Calculated properties

formula; symmetry; system; measured; functional; remark; result
(11-20) PtSeTe surface; P3m1, No. 156; 7.8 Å thick layer; -; DFT (PBEsol); -; density of states within about 0.2 eV of the Fermi level 0.667 states/eV per atom
(010) MoW3 surface; Cmmm, No. 65; 4.4 Å thick layer; -; DFT (r2SCAN); -; calculated band gap 0.00 eV
(001) wolframite-type MoMnO4 surface; P2/c, No. 13; 9.9 Å thick layer; -; LDA+U; "not the ground state; doubtful: it includes the strain energy of another functional's geometry"; surface energy 1.30 J/m²
(001) Pd surface; Fm-3m, No. 225; 11.6 Å thick layer; Pd (fcc, Fm-3m): work function 5.12 eV; DFT (PBEsol); -; work function 5.27 eV
MoSiAs; P4/nmm, No. 129; silicon-site antimony (Sb_Si), 1 out of 8; -; PET-OMAD-S (machine-learned potential); -; substitution energy 2.27 eV
In3Ga3AsP2Sb3; Pm; -; -; SevenNet-0 (machine-learned potential); -; energy of formation -0.18 eV per atom
Ti2WNbO8; Cm, No. 8; neutral oxygen vacancy defect (Vac_O) (site 8 of 8), calculated in a cell of 36 atoms; -; DFT (r2SCAN); -; largest shift of a host atom 0.698 Å
NbW2S6; Cm; -; -; r2SCAN+D3(BJ); -; mean spacing of the layers 6.053 Å
(11-20) SnSi4C3Ge2 surface; R3m, No. 160; 7.0 Å thick layer; -; DFT (PBEsol); -; calculated band gap 0.00 eV
GaInAs2; P3m1, No. 156; -; -; LAK; doubtful: it includes the strain energy of another functional's geometry; energy of formation -0.41 eV per atom
RhGe; Pnma; (001) surface, 13.0 Å film; -; DFT (PBE); -; work function 4.48 eV
NbRuAl2; I-4m2; -; -; DFT (PBEsol); -; "elastic constant C13 159.4 GPa; elastic constant C33 218.5 GPa; elastic constant C44 62.52 GPa; Poisson's ratio (Hill average) 0.360; longitudinal speed of sound in a polycrystal 6.101 km/s; transverse speed of sound in a polycrystal 2.852 km/s"
Al2Sc2YN5; R3m, No. 160; scandium-site zirconium (Zr_Sc) (site 2 of 2), 1 out of 8; -; DFT (PBE); doubtful; substitution energy -0.28 eV
Si3Ge3N8; Pm; -; -; hybrid DFT (HSE06); -; "calculated widest gap near the Fermi level 4.835 eV; calculated gap between filled and empty levels 4.835 eV"
(110) B2 FeCo surface; Pm-3m, No. 221; 4.0 Å thick layer; -; DFT-LDA; -; "density of states within about 0.2 eV of the Fermi level 0.689 states/eV per atom; spin polarisation near the Fermi level -47.26 %; largest spin moment on one atom 2.735 μB"
β-Si3N4; P63/m; C substituting for N (site 2 of 2), 6.25% C; -; DFT (r2SCAN); -; "lattice constant a 7.665 Å; lattice constant c 2.901 Å; mean distance from the doped site to its 3 nearest neighbours 1.814 Å; change in volume per atom 1.454 %"